Calculations on Sc$_{4}$Pd$_{5}$In (space group P4/mmm) with PBEsol yield a C$_{33}$ of 164.4 GPa, a C$_{44}$ of 48.11 GPa, a Hill-averaged Poisson ratio of 0.352, a longitudinal sound speed in the polycrystalline material of 4.787 km s⁻¹, a transverse acoustic velocity v$_{T}$ in polycrystalline form of 2.284 km s⁻¹ and a Debye temperature from elastic wave velocities of 295.3 K.

With PBEsol, we obtain for Zr2SiGeO8 (space group I-4m2) a C$_{33}$ of 447.0 GPa, a C$_{44}$ of 91.31 GPa, a Hill-averaged Poisson ratio of 0.310, a longitudinal sound speed in the polycrystalline material of 8.173 km s⁻¹, a transverse acoustic velocity v$_{T}$ in polycrystalline form of 4.285 km s⁻¹ and a Debye temperature from elastic wave velocities of 635.1 K.

With HSE06, we obtain for Hf3B2 (space group P4/mbm) (on the lattice of Ta3B2) a C$_{33}$ of 402.8 GPa, a C$_{44}$ of 189.3 GPa, a Hill-averaged Poisson ratio of 0.280, a longitudinal sound speed in the polycrystalline material of 5.686 km s⁻¹, a transverse acoustic velocity v$_{T}$ in polycrystalline form of 3.141 km s⁻¹ and a Debye temperature from elastic wave velocities of 448.4 K.

With PBEsol, we obtain for Ti$_{3}$Mo$_{3}$CN$_{2}$ (space group P31m) a C$_{33}$ of 448.8 GPa, a C$_{44}$ of 99.83 GPa, a Hill-averaged Poisson ratio of 0.265, a longitudinal sound speed in the polycrystalline material of 7.641 km s⁻¹, a transverse acoustic velocity v$_{T}$ in polycrystalline form of 4.320 km s⁻¹ and a Debye temperature from elastic wave velocities of 623.8 K.

With HSE06, we obtain for NbFe2Al (space group P4/mmm) a C$_{33}$ of 421.5 GPa, a C$_{44}$ of 142.4 GPa, a Hill-averaged Poisson ratio of 0.219, a longitudinal sound speed in the polycrystalline material of 7.415 km s⁻¹, a transverse acoustic velocity v$_{T}$ in polycrystalline form of 4.447 km s⁻¹ and a Debye temperature from elastic wave velocities of 627.3 K.

With PBEsol+D3(BJ), we obtain for CdMg$_{4}$S$_{2}$Se$_{3}$ (space group I$\bar{4}$m2) a C$_{33}$ of 59.81 GPa, a C$_{44}$ of 22.63 GPa, a Hill-averaged Poisson ratio of 0.375, a longitudinal sound speed in the polycrystalline material of 4.665 km s⁻¹, a transverse acoustic velocity v$_{T}$ in polycrystalline form of 2.084 km s⁻¹ and a Debye temperature from elastic wave velocities of 239.8 K.

With PBEsol, we obtain for Mo$_{3}$Au$_{2}$ (space group I4/mmm) (cell parameters taken from Nb$_{3}$Au$_{2}$) a C$_{33}$ of 176.0 GPa, a C$_{44}$ of 75.55 GPa, a Hill-averaged Poisson ratio of 0.322, a longitudinal sound speed in the polycrystalline material of 3.836 km s⁻¹, a transverse acoustic velocity v$_{T}$ in polycrystalline form of 1.964 km s⁻¹ and a Debye temperature from elastic wave velocities of 253.5 K.

Calculations on MoWC$_{2}$ (space group P$\bar{6}$m2) with HSEsol yield a C$_{33}$ of 1033 GPa, a C$_{44}$ of 333.5 GPa, a Hill-averaged Poisson ratio of 0.212, a longitudinal sound speed in the polycrystalline material of 8.117 km s⁻¹, a transverse acoustic velocity v$_{T}$ in polycrystalline form of 4.909 km s⁻¹ and a Debye temperature from elastic wave velocities of 748.2 K.

Calculations on Na2LiRhH6 (space group P-3m1) with r²SCAN yield a C$_{33}$ of 67.94 GPa, a C$_{44}$ of 5.63 GPa, a Hill-averaged Poisson ratio of 0.222, a longitudinal sound speed in the polycrystalline material of 4.137 km s⁻¹, a transverse acoustic velocity v$_{T}$ in polycrystalline form of 2.474 km s⁻¹ and a Debye temperature from elastic wave velocities of 359.9 K.

With r²SCAN, we obtain for Ti2Pd2Co2ZnAl (space group P-4m2) a C$_{33}$ of 241.9 GPa, a C$_{44}$ of 98.11 GPa, a Hill-averaged Poisson ratio of 0.337, a longitudinal sound speed in the polycrystalline material of 5.828 km s⁻¹, a transverse acoustic velocity v$_{T}$ in polycrystalline form of 2.893 km s⁻¹ and a Debye temperature from elastic wave velocities of 407.2 K.

Calculations on SnGeS$_{3}$ (space group P$\bar{3}$1m) with r2SCAN+rVV10 yield a C$_{33}$ of 36.82 GPa, a C$_{44}$ of 8.29 GPa and a Hill-averaged Poisson ratio of 0.288.

In the lab, SiO2 (alpha-quartz, P3121) shows a Debye temperature of 572 K (single crystal, 298 K, from elastic constants). In the lab, SiO2 (amorphous) shows a transverse speed of sound of 3.75 km/s (approximate). In the lab, SiO2 (amorphous, fused quartz) shows a longitudinal speed of sound of 5.94 km/s (298 K, Brillouin scattering). In the lab, SiO2 (amorphous, vitreous) shows a Poisson's ratio of 0.17 (298 K). Calculations on β-cristobalite SiO2 (space group I-42d) with r²SCAN yield a C$_{33}$ of 91.85 GPa, a C$_{44}$ of 23.18 GPa, a Hill-averaged Poisson ratio of 0.063, a longitudinal sound speed in the polycrystalline material of 5.495 km s⁻¹, a transverse acoustic velocity v$_{T}$ in polycrystalline form of 3.753 km s⁻¹ and a Debye temperature from elastic wave velocities of 494.7 K.

Calculations on Pt$_{4}$NiCd (space group P4/mmm) with PBEsol yield a C$_{33}$ of 295.7 GPa, a C$_{44}$ of 92.39 GPa, a highest spin moment of any atom of 0.765 Bohr magnetons, an orbital moment m$_{orb}$ of the most strongly magnetic element of 0.007 Bohr magnetons, a Hill-averaged Poisson ratio of 0.348 and a longitudinal sound speed in the polycrystalline material of 4.346 km s⁻¹.

Calculations on SnS$_{3}$ (space group P4/nmm) with r²SCAN yield a C$_{33}$ of 30.31 GPa, a C$_{44}$ of 2.44 GPa and a Hill-averaged Poisson ratio of 0.321.

Calculations on CH$_{4}$N$_{2}$Te (space group P4/nmm) with r2SCAN+D3(BJ) yield a C$_{33}$ of 55.84 GPa, a C$_{44}$ of 8.05 GPa and a Hill-averaged Poisson ratio of 0.299.

With r²SCAN, we obtain for MgPd$_{5}$Al$_{2}$ (space group I4/mmm) a C$_{33}$ of 177.7 GPa, a C$_{44}$ of 81.22 GPa, a Hill-averaged Poisson ratio of 0.333, a longitudinal sound speed in the polycrystalline material of 5.089 km s⁻¹, a transverse acoustic velocity v$_{T}$ in polycrystalline form of 2.546 km s⁻¹ and a Debye temperature from elastic wave velocities of 347.0 K.

With PBEsol, we obtain for TaPd$_{5}$Zn$_{4}$ (space group P4/mmm) a C$_{33}$ of 213.7 GPa, a C$_{44}$ of 100.4 GPa, a Hill-averaged Poisson ratio of 0.322, a longitudinal sound speed in the polycrystalline material of 4.885 km s⁻¹, a transverse acoustic velocity v$_{T}$ in polycrystalline form of 2.505 km s⁻¹ and a Debye temperature from elastic wave velocities of 345.5 K.

Calculations on Sc$_{4}$PtAu$_{2}$Ga (space group R$\bar{3}$m) (cell parameters taken from Sc$_{4}$PtCu$_{2}$Ga) with PBEsol yield a C$_{33}$ of 259.1 GPa, a C$_{44}$ of 42.14 GPa, a Hill-averaged Poisson ratio of 0.361, a longitudinal sound speed in the polycrystalline material of 4.627 km s⁻¹, a transverse acoustic velocity v$_{T}$ in polycrystalline form of 2.155 km s⁻¹ and a Debye temperature from elastic wave velocities of 280.2 K.

With HSE06, we obtain for Mg$_{2}$Pt$_{9}$Au (space group P4/mmm) a C$_{33}$ of 284.1 GPa, a C$_{44}$ of 68.49 GPa, a Hill-averaged Poisson ratio of 0.365, a longitudinal sound speed in the polycrystalline material of 4.077 km s⁻¹, a transverse acoustic velocity v$_{T}$ in polycrystalline form of 1.879 km s⁻¹ and a Debye temperature from elastic wave velocities of 254.1 K.

With HSE06, we obtain for Li$_{2}$ThN$_{2}$ (space group P$\bar{3}$m1) a C$_{33}$ of 196.5 GPa, a C$_{44}$ of 60.25 GPa, a Hill-averaged Poisson ratio of 0.268, a longitudinal sound speed in the polycrystalline material of 5.512 km s⁻¹, a transverse acoustic velocity v$_{T}$ in polycrystalline form of 3.103 km s⁻¹ and a Debye temperature from elastic wave velocities of 439.0 K.

With r²SCAN, we obtain for YNb$_{2}$Al$_{4}$ (space group I4/mmm) a C$_{33}$ of 210.4 GPa, a C$_{44}$ of 82.87 GPa, a Hill-averaged Poisson ratio of 0.219, a longitudinal sound speed in the polycrystalline material of 6.846 km s⁻¹, a transverse acoustic velocity v$_{T}$ in polycrystalline form of 4.104 km s⁻¹ and a Debye temperature from elastic wave velocities of 510.8 K.

Calculations on Y$_{3}$Ru$_{2}$Au (space group P4/mmm) with PBEsol yield a C$_{33}$ of 158.7 GPa, a C$_{44}$ of 40.62 GPa, a Hill-averaged Poisson ratio of 0.327, a longitudinal sound speed in the polycrystalline material of 4.326 km s⁻¹, a transverse acoustic velocity v$_{T}$ in polycrystalline form of 2.193 km s⁻¹ and a Debye temperature from elastic wave velocities of 269.5 K.

Calculations on YNi$_{2}$TaO$_{6}$ (space group R3) with HSE06 yield a C$_{33}$ of 238.7 GPa, a C$_{44}$ of 80.34 GPa, a highest spin moment of any atom of 1.722 Bohr magnetons, a Hill-averaged Poisson ratio of 0.308, a longitudinal sound speed in the polycrystalline material of 6.177 km s⁻¹ and a transverse acoustic velocity v$_{T}$ in polycrystalline form of 3.252 km s⁻¹.

Calculations on Cs2TiClBr5 (space group I4mm) with r²SCAN yield a C$_{33}$ of 18.39 GPa, a C$_{44}$ of 8.25 GPa, a Hill-averaged Poisson ratio of 0.269, a longitudinal sound speed in the polycrystalline material of 2.260 km s⁻¹, a transverse acoustic velocity v$_{T}$ in polycrystalline form of 1.271 km s⁻¹ and a Debye temperature from elastic wave velocities of 129.4 K.